Na3Ba2B6O12F [P63/m] by r2SCAN -> Pugh's ductility index (B/G) 2.97, longitudinal sound velocity v$_{L}$ 4.86 km/s, transverse acoustic velocity 2.34 km/s, mean sound velocity v$_{m}$ 2.63 km/s, Debye characteristic temperature 339 K, minimum lattice thermal conductivity 0.99 W/m-K
Ta$_{2}$O$_{3}$(SeO$_{3}$)$_{2}$ [P2$_{1}$/c] by r2SCAN -> Pugh's ductility index (B/G) 1.79, longitudinal sound velocity v$_{L}$ 4.42 km/s, transverse acoustic velocity 2.50 km/s, mean sound velocity v$_{m}$ 2.78 km/s, Debye characteristic temperature 339 K, minimum lattice thermal conductivity 0.88 W/m-K